formula	space group	system	functional	remark	calculated E$_{g}$ [eV]	experimental value
In2SeS	R3m	-	HSE06@PBE	-	1.04	-
Ba$_{3}$ZrSn$_{2}$O$_{9}$	Pmmm, no. 47	at the lattice parameters of Pb$_{3}$ZrSn$_{2}$O$_{9}$	DFT (r2SCAN)	-	2.57	-
In$_{2}$AuSb	F$\bar{4}$3m, no. 216	-	DFT-LDA	-	0.00	-
NaNbN2	R-3m	-	DFT (r2SCAN)	-	1.30	-
cubic perovskite LaAlO$_{3}$	-	-3% axial strain in the [110] direction	r2SCAN+D4	-	3.73	unstrained LaAlO3 (perovskite): band gap = 5.6 eV (d-state bandgap)
Pt$_{3}$NiGeSi$_{3}$	Pm, no. 6	-2% axial strain in the [100] direction	DFT (r2SCAN)	-	0.00	-
ordered Sn$_{0.5}$Si$_{0.5}$C	P3m1, no. 156	-	GW (G0W0 from PBE)	-	2.33	-
Sn3SiC2	P3m1	+2.4% biaxial strain in the (0001) plane, other dimensions held	r2SCAN+rVV10	-	0.00	-
Ga5AlN6	Cm	+1.6% biaxial strain in the (001) plane	HSE06@PBE	-	3.33	-
SbFeO$_{3}$	R3m, no. 160	-	DFT (PBE)	-	0.85	-
ordered Sn$_{0.5}$Si$_{0.5}$O$_{2}$	P2$_{1}$/c, no. 14	under 5 GPa	DFT (PBEsol)	-	2.32	-
ordered AlSe$_{0.75}$S$_{0.25}$	P3m1, no. 156	(0001) in-plane biaxial strain of +3%	PBE0@PBE	-	2.41	-
zinc blende ZnO	-	-	HSE06@PBE	-	2.40	band gap = 3.27 eV (zinc blende)
CSi$_{5}$	I$\bar{4}$m2, no. 119	-	DFT-LDA	-	0.00	-
Pb2GaTaN4	P4mm	at 9 GPa	DFT-LDA	-	0.45	-
ordered Ga$_{0.5}$In$_{0.5}$P$_{0.5}$Sb$_{0.5}$	R3m, no. 160	-	hybrid DFT (HSE06)	-	0.76	-
SrBaHf2O6	Fm-3m	-	DFT (PBE)	-	3.67	-
ordered Sc$_{0.5}$In$_{0.5}$N	R$\bar{3}$m, no. 166	-2.25% axial strain in the [0001] direction	HSE03	-	3.00	-
In$_{4}$Ga$_{2}$Sb$_{3}$As$_{3}$	P$\bar{4}$m2, no. 115	+3% axial strain in the [110] direction	revPBE	-	0.00	-
ordered Sc$_{0.5}$Ga$_{0.5}$N	R$\bar{3}$m, no. 166	-	GW (G0W0 from PBE)	-	2.64	-
Ga$_{4}$Al$_{2}$P$_{5}$As	Pmm2, no. 25	under 1 GPa	r2SCAN0+D4	-	2.92	-
Zr2GeSiO8	I-4	-	HSE06@PBE	-	6.21	-
t-ZrO$_{2}$	-	under 6 GPa	hybrid DFT (HSE06)	-	5.69	ZrO2 (tetragonal, P42/nmc) at ambient pressure: band gap = 5.8 eV
Sc$_{2}$Y	R$\bar{3}$m, no. 166	-	DFT (PBEsol)	-	0.00	-
ordered Mg$_{0.25}$Cd$_{0.25}$Zn$_{0.5}$S	P3m1, no. 156	(0001) in-plane biaxial strain of +0.5%	HSE06@PBE	-	2.90	-
YAlO$_{3}$	R$\bar{3}$c, no. 167	(0001) in-plane biaxial strain of +1%	TASK	-	6.44	-
ilmenite CdSnO$_{3}$	-	-	DFT (PBEsol)	-	1.12	band gap = 3.07 eV (ilmenite)
MoSi2-type Ti$_{2}$Zn	I4/mmm, no. 139	-	DFT (PBE)	-	0.00	-
GeSi$_{3}$C$_{3}$Sn	Pm, no. 6	(010) in-plane biaxial strain of -2.4%	PBE+D3(BJ)	-	0.00	-
CsCaH3	Pm-3m	+2% biaxial strain in the (111) plane, other dimensions held	DFT-LDA	-	2.70	-
fcc Ag	-	uniaxial ε_[110] = +3%, ε$_{⊥}$ = 0	SCC-DFTB (tight binding)	-	0.00	unstrained Ag (Fm-3m): band gap = 0 eV (a metal, no gap)
BaSrPb2O6	Cmmm	-	revPBE	doubtful: the gap is so narrow that the bands may be crossed or inverted	0.10	-